First-principles data

Formula  Symmetry  Case  Theory  Remark  Result
HfO2  Pca21  Ti on Hf's site next to a vacancy of O, charge -2, spin 1, on the O site with 4 Hf at a mean 2.18 Å, about C1 symmetry, nucleus: Hf with 7 O at 2.05 to 2.23 Å, 3.5 Å from the atom with the most spin  DD-PBE0 on HSE06 geometries  the electron may be partly the host's own  Voronoi atomic spin population ρ 0.004 electrons
carbon (C)  Fd-3m, No. 227  substitutional Zr, charge +1, spin 1/2, about Cs symmetry, nucleus: C with 4 C at 1.51 to 1.55 Å, 2.25 Å from the atom with the most spin, mean of 2 alike  r²SCAN on HSE06 geometries  -  Voronoi atomic spin population ρ 0.014 electrons
zinc-blende GaAs  F-43m  Cr on Ga's site, charge -1, spin 2, about Cs symmetry, nucleus: Ga with 4 As at 2.43 to 2.47 Å, 3.99 Å from the atom with the most spin, mean of 2 alike  DFT-HSE06  -  Voronoi atomic spin population ρ 0.013 electrons; PAW-sphere s spin population of the atom 0.007 electrons; integrated p spin density inside the atomic PAW sphere 0.006 electrons
ordered Hf0.5Zr0.5O2  Pc, No. 7  Cr substitutional on Hf, polar orthorhombic phase, Hf and Zr in alternate (001) planes, charge 0, spin 1, about C1 symmetry, nucleus: Cr with 6 O at 1.79 to 2.15 Å, part of the defect and with the most spin  PBEsol on HSE06 geometries  -  Voronoi atomic spin population ρ 1.932 electrons
alpha-aluminum oxide  R-3c, No. 167  complex of an O-site vacancy and a Hf substitutional on Al, charge -1, spin 1, about C1 symmetry, nucleus: Hf with 5 O at 2.09 to 2.40 Å, part of the defect and with the most spin  DFT-HSE06  the ground state is unsure  Voronoi atomic spin population ρ 0.970 electrons; PAW-sphere s spin population of the atom 0.006 electrons; integrated p spin density inside the atomic PAW sphere 0.022 electrons; d-orbital spin population in the atom's PAW sphere 0.757 electrons
hexagonal lanthana  -  complex of interstitial H and a N substitutional on O, charge +1, spin 1/2, on the O site with 6 La at a mean 2.73 Å, about C1 symmetry, nucleus: La with 6 O at 2.32 to 2.76 Å and 1 N at 2.80 Å, 2.8 Å from the atom with the most spin  DFT-HSE06  this charge is never the stable one  Voronoi atomic spin population ρ -0.005 electrons; integrated p spin density inside the atomic PAW sphere -0.001 electrons; d-orbital spin population in the atom's PAW sphere -0.002 electrons
cubic indium(III) phosphide  F-43m, No. 216  antisite In on the P sublattice, charge +3, spin 1/2, about Cs symmetry, nucleus: In with 4 P at 2.54 to 2.57 Å, 6.52 Å from the atom with the most spin, mean of 2 alike  DD-PBE0 on HSE06 geometries  this charge is never the stable one  Voronoi atomic spin population ρ 0.008 electrons
rutile SnO2  P42/mnm  Mn on Sn's site, charge +1, spin 2, about C2v symmetry, nucleus: Sn with 6 O at 2.06 to 2.09 Å, 3.16 Å from the atom with the most spin, mean of 2 alike  DD-PBE0 on HSE06 geometries  -  Voronoi atomic spin population ρ 0.006 electrons
zinc-blende gallium(III) phosphide  -  Os substitutional on Ga, charge 0, spin 1/2, about C3v symmetry, nucleus: Os with 4 P at 2.27 to 2.30 Å, part of the defect and with the most spin  r²SCAN on HSE06 geometries  -  Voronoi atomic spin population ρ 0.437 electrons
beta-silicon nitride  P6_3/m, No. 176  interstitial Rh, charge -2, spin 1/2, about C3h symmetry, nucleus: Si with 4 N at 1.73 to 1.75 Å, 3.08 Å from the atom with the most spin, mean of 6 alike  DD-PBE0 on HSE06 geometries  this charge is never the stable one  Voronoi atomic spin population ρ 0.004 electrons
tetragonal SrTiO3  I4/mcm  Rh on Ti's site, charge 0, spin 1/2, about C1 symmetry, nucleus: Ti with 6 O at 1.87 to 2.04 Å, 3.95 Å from the atom with the most spin  PBEsol on HSE06 geometries  some of the distortion may be the host's own  Voronoi atomic spin population ρ -0.002 electrons
3C-SiC  F-43m  interstitial Si, 3C polytype, charge +2, spin 1, about C3v symmetry, nucleus: Si with 4 C at 1.81 to 2.00 Å and 1 Si at 2.40 Å, 2.4 Å from the atom with the most spin, mean of 3 alike  PBEsol on HSE06 geometries  the ground state is unsure; the cell is far too small for this state  Voronoi atomic spin population ρ 0.040 electrons
diamond cubic Si  Fd-3m  Au on Si's site next to interstitial Mn, charge 0, spin 2, about Cs symmetry, nucleus: Mn with 9 Si at 2.50 to 2.77 Å and 1 Au at 2.54 Å, part of the defect and with the most spin  DD-PBE0 on HSE06 geometries  sensitive to the k-mesh  Voronoi atomic spin population ρ 3.699 electrons
wurtzite zinc(II) oxide  P6_3mc, No. 186  complex of a Sn substitutional on Zn and an Ag substitutional on Zn, charge +2, spin 1/2, about C1 symmetry, nucleus: Sn with 5 O at 1.96 to 2.15 Å, part of the defect, 3.24 Å from the atom with the most spin  r²SCAN on HSE06 geometries  -  Voronoi atomic spin population ρ -0.001 electrons
wurtzite aluminum nitride  -  complex of a Si substitutional on Al and an O substitutional on N, charge +1, spin 1/2, about Cs symmetry, nucleus: Si with 3 N at 1.78 Å, part of the defect and with the most spin  PBEsol on HSE06 geometries  this charge is never the stable one  Voronoi atomic spin population ρ 0.458 electrons
monoclinic zirconium dioxide  -  complex of a Ta substitutional on Zr and a Ga substitutional on Zr, charge -1, spin 1/2, about C1 symmetry, nucleus: Zr with 7 O at 2.04 to 2.28 Å, 3.42 Å from the atom with the most spin  r²SCAN on HSE06 geometries  -  Voronoi atomic spin population ρ 0.008 electrons